Calculated properties

According to DFT-r2SCAN, a sheet of ScSeCl (Pmmn) (2 layers) has a calculated band gap of 1.8 eV.
At the DFT-HSE06 level, Ca on a lattice site in tellurium (Te) (P3₁21) (3.7% Ca substitution) (remark: doubtful: the k-mesh, or the interpolation on it, may be too coarse) shows a calculated gap between filled and empty levels of 0.000 eV.
At the DFT-PBEsol level, Ta5VPt2 (P-4m2) shows a density of states within about 0.4 eV of the Fermi level of 1.033 states/eV per atom, a spin polarisation near the Fermi level of 4.77 %, a largest spin moment on one atom of 0.433 μB and an energy of mixing from V3Pt and Ta3Pt in the Pm-3n structure of 19.01 meV/atom.
According to PBEsol+DMFT, the ZrNbMn₂ (110) surface (P4/mmm) (4.3 Å thick film) has a largest lasting moment of a d shell in the paramagnet of 1.327 μB, a largest instantaneous moment of a d shell of 2.377 μB and a mass enhancement of the quasiparticles of 2.305.